{"compound": "Ba2TiO4", "space_group": "I4/mmm", "method": "rigid-ion Morse (force field)", "Voigt–Reuss–Hill shear modulus [GPa]": 44.89, "VRH-averaged elastic modulus E [GPa]": 117.4, "elastic stiffness constant C11 [GPa]": 149.3, "elastic stiffness constant C12 [GPa]": 75.44, "elastic stiffness constant C13 [GPa]": 71.98, "elastic stiffness constant C33 [GPa]": 182.2}
{"compound": "monoclinic CrKF3", "system": "-1.6% equibiaxial strain in (001)", "method": "PBE", "longest F–neighbour distance in the first coordination sphere [Å]": 2.015, "strain along the (001) plane normal [%]": 1.930}
{"compound": "Ga2NSb", "space_group": "P3m1", "system": "cell parameters taken from Ga2NAs", "method": "r2SCAN+rVV10", "average DOS within approximately ±0.2 eV of the Fermi level [states/eV per atom]": 0.253, "Fermi velocity averaged over the Fermi surface [10⁵ m/s]": 5.240}
{"compound": "Fe2Co7Pd", "space_group": "P3m1", "method": "PBE", "cell volume per atom [Å³ per atom]": 11.6}